Al4Ga2N3P3 [Cm, no. 8], cadmium substitutional on gallium (4-fold site), site fraction 1/4; SevenNet-l3i5 (machine-learned potential); ΔE_sub: 0.9 eV
triclinic CaSi2O5, vanadium substitutional on silicon (site 5 of 5), site fraction 1/8; r²SCAN+rVV10; ΔE_sub: 2.0 eV
palladium silicide [P31m, no. 157], tungsten substitutional on silicon (site 2 of 2), site fraction 1/9; PET-OMAD-S (machine-learned potential); ΔE_sub: 3.2 eV
L11 PtCu [R-3m], Ag substituting for Pt, 1 in 16; SG4; ΔE_sub: 0.7 eV
Hf2MoRu [P4/mmm], Ni substituting for Ru, 1 in 8; r²SCAN+rVV10; ΔE_sub: 0.8 eV
SrCa2Mg9 [R-3m], Sc substituting for Ca, 1 in 8; PET-OMat-S (machine-learned potential); ΔE_sub: 0.6 eV
Pd3IrNb4Si4 [Pm, no. 6], gallium substitutional on silicon (site 4 of 4), site fraction 1/8; HSE06; ΔE_sub: 1.0 eV
NiAs-type magnesium telluride, rhodium substitutional on magnesium, site fraction 1/18; SCAN+rVV10 (remark: doubtful: it includes the strain energy of another functional's geometry); ΔE_sub: 2.3 eV
TiMnPtAl [F-43m], V substituting for Ti, 1 in 8; SevenNet-0 (machine-learned potential); ΔE_sub: 0.9 eV
purple plague (AuAl2), ruthenium substitutional on gold, site fraction 1/8; PBEsol; ΔE_sub: 0.4 eV
4Ha-niobium diselenide, silver substitutional on niobium (site 3 of 3), site fraction 1/12; r²SCAN+D3(BJ); ΔE_sub: 4.0 eV
Sc4BiS2 [P21/m], As substituting for Bi, 1 in 4; r2SCAN; ΔE_sub: -1.2 eV
Sn2Se3Te [Pm, no. 6], aluminum substitutional on tin (next to 5 Se and 1 Te), site fraction 1/8; rVV10 (remark: doubtful: it relaxed to a cell whose proportions differ from the given one's by over 8%); ΔE_sub: -0.6 eV
Ni3TiSi8 [R-3m, no. 166], cobalt substitutional on nickel (site 2 of 2), site fraction 1/12; r²SCAN+rVV10; ΔE_sub: -0.6 eV
Ag2GeS3 [Cmc21, no. 36], bromine substitutional on sulfur (next to 1 Ge), site fraction 1/24; AM05 (remark: doubtful: it includes the strain energy of another functional's geometry); ΔE_sub: 0.3 eV
Pd4Mg8Ca [C2/m, no. 12], copper substitutional on palladium, site fraction 1/8; HSE06 (remark: doubtful: it includes the strain energy of another functional's geometry); ΔE_sub: 1.6 eV
Cd3Mg2Se5 [I-4m2, no. 119], iodine substitutional on selenium (site 1 of 3), site fraction 1/25; PET-OMat-S (machine-learned potential); ΔE_sub: 0.5 eV
Ba3CaRu2O9 [P-3m1], Hf substituting for Ba (site 1 of 2), 1 in 6; HSE06 (remark: doubtful: it includes the strain energy of another functional's geometry); ΔE_sub: -1.9 eV
NbRh [P4/mmm], Mn substituting for Rh, 1 in 16; r2SCAN (remark: doubtful); ΔE_sub: 1.0 eV
GeBi4Te7 [P-3m1], Sb substituting for Bi (site 2 of 2), 1 in 12; PET-MAD-S 1.6 (machine-learned potential) (remark: doubtful: it includes the strain energy of another functional's geometry); ΔE_sub: 0.3 eV
zirconium disulfide [P63mc, no. 186], antimony substitutional on zirconium, site fraction 1/8; PBEsol (remark: doubtful: it includes the strain energy of another functional's geometry); ΔE_sub: 4.9 eV
AlAg7 [Fm-3m, no. 225], tin substitutional on aluminum, site fraction 1/4; HSE06; ΔE_sub: 0.1 eV
In4GaP4Sb [Cm], Se substituting for P (site 2 of 4), 1 in 12; MACE-MPA-0 (machine-learned potential); ΔE_sub: -0.3 eV
Sr2GeO4 [P21/c], Bi substituting for Sr (8-fold site), 1 in 8; GAM (remark: doubtful: it includes the strain energy of another functional's geometry); ΔE_sub: 5.3 eV
AgSn2As3 [Cc], In substituting for Sn (site 2 of 2), 1 in 12; HSE06; ΔE_sub: 0.0 eV
thortveitite-type scandium pyrogermanate [C2/m, no. 12], yttrium substitutional on scandium, site fraction 1/6; HSE06; ΔE_sub: -0.5 eV
Hg5Cd3Te8 [Cm, no. 8], bismuth substitutional on tellurium (site 6 of 8), site fraction 1/16; r2SCAN; ΔE_sub: 1.4 eV
Ga4InRhY [P4/mmm, no. 123], tin substitutional on gallium, site fraction 1/16; MACE-MPA-0 (machine-learned potential); ΔE_sub: 0.4 eV
Ta3B2 [P4/mbm, no. 127], silver substitutional on tantalum (6-fold site), site fraction 1/24; PBEsol; ΔE_sub: 4.5 eV
Ca2LiNTe [P4/mmm, no. 123], zinc substitutional on lithium, site fraction 1/6; r2SCAN (remark: doubtful); ΔE_sub: 1.1 eV
AgMo7 [C2/m, no. 12], zinc substitutional on silver, site fraction 1/4; WC (remark: doubtful: it includes the strain energy of another functional's geometry); ΔE_sub: -1.4 eV
cubic magnesium peroxide, barium substitutional on magnesium, site fraction 1/16; PET-OMat-S (machine-learned potential); ΔE_sub: 1.7 eV